{"compound": "Bi4AsO4I", "space_group": "C2/m, No. 12", "method": "PBEsol", "lattice parameter a [Å]": 12.88, "b-axis lattice constant [Å]": 3.903, "lattice constant c [Å]": 8.102, "density [g/cm3]": 9.348, "average nearest-neighbor distance [Å]": 2.451, "conventional-cell β [degrees]": 106.0}
{"compound": "PbCl2", "space_group": "P42/mnm", "system": "on the lattice of PbBr2", "method": "PBEsol", "Voigt–Reuss–Hill shear modulus [GPa]": 8.44, "VRH-averaged elastic modulus E [GPa]": 21.01, "elastic stiffness c11 [GPa]": 17.52, "elastic stiffness c12 [GPa]": 8.72, "elastic stiffness c13 [GPa]": 10.67, "experiment": "unstrained PbCl2 (orthorhombic, Pnma): shear modulus 10.24 GPa (single crystal, 298 K, isotropic Hill average from single-crystal elastic constants, Brillouin scattering)"}